Simulation summary

[HSE06] HgGaAlTe2SSe (P1) (remark: doubtful: it includes the strain energy of another functional's geometry): energy of mixing from HgGaAlS3Se and HgGaAlTe3Se in the P1 structure = 12.26 meV/atom